Simulation summary

DFT (LDA) predicts that Li₂NaAs in Fm3̄m has a volume of 15.4 Å³ per atom.
DFT (r2SCAN) predicts that NiCuAl in P3m1 has a density of states within about 0.2 eV of the Fermi level of 0.506 states/eV per atom and a mean Fermi velocity of 5.170 10⁵ m/s.
PET-OMat-S (machine-learned potential) gives FeNi₃B₂ in Fmm2 (remark: without LO-TO splitting) a top optical phonon of 492 cm⁻¹.
CHGNet 0.3.0 (machine-learned potential) gives Zn4S3Se in P3m1 (at 1.5 GPa) a lowest optical phonon at the zone centre (negative if imaginary) of 40.09 cm⁻¹.